Computed values

Formula & Theory & Remark & Activation energy (E$_a$) relative to the adsorbed reactant state [eV] \\
\hline
the reaction CH3CNCH3* → CH3NCCH2* + H* on Ru(10-11) & rev-vdW-DF2 & this method missed its lab check & 0.42 \\